clean W(110), reaction Mo(MeCp)(CO)2(NO) → O* + C8H7MoNO2* (Mo(MeCp)(CO)2(NO) = dicarbonyl(methylcyclopentadienyl)(nitrosyl)molybdenum) at a full inhibitor layer of (dimethylamino)trimethylsilane (bound by SiMe3(NMe2) → SiC5H14N* + ½ H2; 2.0 per nm²), supercell area 1.48 nm², p_gas = 10 Pa by transition-state theory on rev-vdW-DF2//r2SCAN+rVV10 (remark: not checked against measurements; from a constrained structure, not a true saddle; the inhibitors move aside, over an unknown barrier; the top may be a constrained point on the way into the layer; with estimated vibrations) => log₁₀ of the net reaction rate per surface site (s⁻¹) at 150 °C, side reactions ignored -6.5, log₁₀ of the net reaction rate per surface site (s⁻¹) at 250 °C, side reactions ignored -6.2, log₁₀ of the net reaction rate per surface site (s⁻¹) at 350 °C, side reactions ignored -5.9
clean Ru(0001), reaction Ru(EtCp)2 → C14H17Ru* + H* (by C-H scission; Ru(EtCp)2 = bis(ethylcyclopentadienyl)ruthenium) at a full inhibitor layer of ethanol (bound by EtOH → C2H5O* + ½ H2; 5.7 per nm²), supercell area 1.57 nm², p_gas = 10 Pa by transition-state theory on optB88-vdW//r2SCAN+rVV10 (remark: not checked against measurements; assumes that the H is carried off; the inhibitors move aside, over an unknown barrier; with estimated vibrations) => log₁₀ of the net reaction rate per surface site (s⁻¹) at 150 °C, side reactions ignored -8.6, log₁₀ of the net reaction rate per surface site (s⁻¹) at 250 °C, side reactions ignored -7.2, log₁₀ of the net reaction rate per surface site (s⁻¹) at 350 °C, side reactions ignored -6.3